First-principles data

crystal	case	theory	result
gaseous LiBr⁺	doublet, cation of: lithium bromide	ωB97X-D3(BJ)	r(Li-Br) 2.492 Å
gaseous [LiBr]2	-	PBE0-D3(BJ)	r(Li-Br) between the central atom and the ligand 2.346 Å; q_IAO of the central Li 0.80 e; Bader charge of the central Li atom 0.90 e; r(M···M) between the two central atoms 2.657 Å